DFT results

amorphous InGaZnO4 of low density (5.53 g/cm³), Ga atom (bonded to 4 O; 2.81 Å from the defect) at interstitial H (charge +1; as a hydroxyl; nearest metals Ga at 2.4 Å, In at 2.7 Å, Ga at 2.8 Å, Zn at 2.9 Å and Ga at 2.9 Å) / LAK on r2SCAN geometries (remark: such values missed their lab check; a learned potential made the glass) / ⁷¹Ga quadrupole coupling constant (C_Q): -11.8 MHz
4H polytype of SiC (P6₃mc) with bismuth substituted for 2.78% of its carbon atoms (1.3×10²¹ dopants per cm³), ordered array of neutral impurities on hexagonal (h) sites, 4 nearest-neighbor Si, pure host's r2SCAN lattice, local symmetry 3m, spin-orbit coupling neglected / LAK on r2SCAN geometries (remark: not checked against measurements; another form is close in energy, and other methods may prefer it; its carriers are neither clearly free nor bound) / total magnetic moment per dopant: 0.96 μB / spin magnetic moment at the Bi site: 0.00 μB / contribution of Bi's neighbours to the magnetic moment: 0.12 μB
pseudomorphic Ru on monolayer h-BN / r2SCAN+rVV10 (remark: this method missed its lab check on wetting) / ΔEf (ML 1) per atom vs. unstrained bulk metal, negative for wetting: 2.37 eV / ΔE per atom for adding monolayer 2 from unstrained bulk metal: 0.21 eV / ΔE per atom for adding monolayer 3 from unstrained bulk metal: 0.41 eV / surface energy change Δγ at 1 ML, with the film metal referenced to its bulk: 7.03 J/m² / Eb(1 ML) = (E_slab + N E_atom − EML/slab)/N: 4.30 eV
the reaction Al(CH3O)(CH3)2* → Al(CH3)2* + CH3O* on Al-terminated Al3Ta(110) / harmonic transition-state theory on RPBE//rev-vdW-DF2 / log10(kf/s⁻¹) at 200 °C: 4.7 / log10(kf/s⁻¹) at 300 °C: 6.1 / log10(kf/s⁻¹) at 400 °C: 7.0 / log10 of the reverse rate constant in s⁻¹ at 300 °C, per site at unit coverages: 9.6 / log10 of the probability of reaction per surface impingement from the gas at 300 °C: -4.6